DFT (PBEsol) predicts that cubic ordered Al₀.₂₅Ga₀.₇₅P in P-43m has a volume of 20.2 Å³ per atom.